First-principles data

1. silicon (100) (clean p(2×2) buckled-dimer starting surface, added fluorine coverage 13.5 nm⁻²), one impact of a neutral 50 eV Ar atom, incident at 55° from the normal, on a line that passes 1.98 Å from F 1.0 Å above the top and 0.81 Å from F 0.9 Å above the top, slab at 0 K: r2SCAN molecular dynamics (remark: one trajectory, not a mean) minimum projectile–F separation during the impact 1.46 Å, minimum projectile–Si separation during the impact 1.73 Å, maximum recoil energy of any Si target atom 5.10 eV, maximum recoil energy of any F target atom 21.67 eV